formula & symmetry & system & functional & remark & result \\
\hline
Ge2N2O & Cmc21 & +0.5% biaxial strain in the (001) plane & PW91 & - & hole mass (harmonic mean over directions) 1.545 m_e \\
zinc metastannate & R32, no. 155 & - & PBE+D3 & - & hole mass (harmonic mean over directions) 1.796 m_e \\
Y3GeN3O2 & Fmm2 & -0.75% biaxial strain in the (001) plane & r2SCAN & - & hole mass (harmonic mean over directions) 0.960 m_e; energy relative to the unstrained cell 1.676 meV/atom; mean in-plane stress, positive in tension -2.587 GPa \\
ordered W$_{0.5}$Mo$_{0.5}$O$_{3}$ & P4/n, no. 85 & - & RPBE & doubtful & hole mass (harmonic mean over directions) 3.044 m_e \\
Li$_{2}$SbNbO$_{6}$ & R$\bar{3}$, no. 148 & ε_[11$\bar{2}$0] = +2%, uniaxial & PBE & - & hole mass (harmonic mean over directions) 2.349 m_e \\
ordered MoS$_{0.5}$Se$_{1.5}$ & Pmn2$_{1}$, no. 31 & ε$_{biax}$ = -1.6% in the (001) plane & rev-vdW-DF2 & - & hole mass (harmonic mean over directions) 1.094 m_e; energy relative to the unstrained cell 7.662 meV/atom; mean in-plane stress, positive in tension -3.803 GPa \\
tetragonal PbTiO3 & P4mm & -0.8% uniaxial strain along [110] & PBEsol & - & hole mass (harmonic mean over directions) 0.470 m_e; energy relative to the unstrained cell 0.274 meV/atom; uniaxial stress, positive in tension -1.181 GPa \\
CaSnNCl & R3m & - & PBEsol & - & hole mass (harmonic mean over directions) 0.803 m_e \\
Mg$_{2}$TiGeO$_{6}$ & R3, no. 146 & - & PBE & - & hole mass (harmonic mean over directions) 1.583 m_e \\
ScYGa$_{2}$N$_{4}$ & Pm, no. 6 & - & PBEsol & doubtful & hole mass (harmonic mean over directions) 1.831 m_e \\
TiMoN$_{2}$O$_{2}$ & C2/m, no. 12 & ε$_{biax}$ = +0.5% in the (010) plane & GLLB-SC & doubtful & hole mass (harmonic mean over directions) 2.437 m_e \\
ordered YIn$_{0.5}$Ga$_{0.5}$O$_{3}$ & P$\bar{6}$m2, no. 187 & +3% biaxial strain parallel to (0001), zero out-of-plane strain & PBEsol & - & hole mass (harmonic mean over directions) 1.136 m_e; mean in-plane stress, positive in tension 9.352 GPa \\
CuCd$_{2}$GaS$_{4}$ & I$\bar{4}$2m, no. 121 & - & r2SCAN & - & hole mass (harmonic mean over directions) 0.636 m_e; shear modulus (Hill average) 24.27 GPa; Young's modulus (Hill average) 65.31 GPa; elastic constant C11 87.20 GPa; elastic constant C12 58.60 GPa \\
ordered Ga$_{0.8}$Al$_{0.2}$P & R3m, no. 160 & - & PBE & - & hole mass (harmonic mean over directions) 0.225 m_e \\
In5P4As & I-4m2 & -0.75% biaxial strain in the (001) plane & PBE+D4 & - & hole mass (harmonic mean over directions) 0.076 m_e; energy relative to the unstrained cell 0.757 meV/atom; mean in-plane stress, positive in tension -0.628 GPa \\
cadmium zirconate & R3c, no. 161 & ε_[1$\bar{1}$00] = -1.5%, uniaxial & PBE & - & hole mass (harmonic mean over directions) 2.275 m_e \\